Crystal	System	Functional	Remark	Result
SiH3CH3 adsorbed on Si-terminated tetragonal MoSi2(112) precovered with 1.8 C6H6 per nm²	1.65 nm² cell	rev-vdW-DF2	-	C–H bond length in the adsorbate 1.10 angstrom; C–Si bond length in the adsorbate 1.88 angstrom; longest Si-H bond length in the adsorbate 1.50 angstrom
Al(C2H5)2(EtCp) adsorbed on Al/Ru-terminated RuAl(110)	-	rev-vdW-DF2	an adsorbate's ring lies on the surface, and has nearly left its metal	C–H bond length in the adsorbate 1.15 angstrom
adsorbed CH4 on the Al/Cu-terminated (001) facet of the η2 phase of CuAl (lattice parameters a > c > b)	-	rev-vdW-DF2	-	C–H bond length in the adsorbate 1.10 angstrom
SiH3CH3 adsorbed on the CH3O-precovered Si-terminated TaSi2(10-12) surface (7.9 CH3O/nm²)	simulation cell of 1.53 nm² in the surface plane	rev-vdW-DF2	the surface itself rearranges; the layer rearranges into a lower form than its reference; an adsorbed state may be short-lived; it may split as it lands; the layer has a lower arrangement that the search missed; the search may have missed a lower arrangement of the layer; may include a further rebuilding of the surface	C–H bond length in the adsorbate 1.10 angstrom; C–Si bond length in the adsorbate 1.88 angstrom; longest Si-H bond length in the adsorbate 1.50 angstrom